Computed values

HSE06 gives antisite tungsten on the sulfur sublattice in I-copper tungsten sulfide a (+2/+1) defect level below the bottom of the conduction band of 1.81 eV, a (+1/0) defect level above the top of the valence band of 1.16 eV, a (+1/0) defect level below the bottom of the conduction band of 1.17 eV, a (0/-1) defect level above the top of the valence band of 1.75 eV, a (0/-1) defect level below the bottom of the conduction band of 0.57 eV and a (-1/-2) defect level above the top of the valence band of 2.31 eV.
r²SCAN+rVV10 predicts that a (101)-oriented surface of P₄S₁₂U (I4₁/a) (terminated by 2 S, with S and P beneath, from the bulk band edges) has an ionization energy of 6.30 eV.